DFT results

Tellurium incorporated on the bromine sublattice in NaCaClBr₂ (Cmcm, no. 63) (1 in 12) was studied in HLE17, where its total spin magnetic moment of the cell equals 0.999 μB and its maximum local spin moment equals 0.492 μB.
Within DFT-HSE06, neutral antimony on the silver site in Fr₃K₂AgSb₂ (R3̄m, no. 166) (32-atom cell) is found to have a total spin magnetic moment of the cell of 2 μB and a maximum local spin moment of 0.507 μB.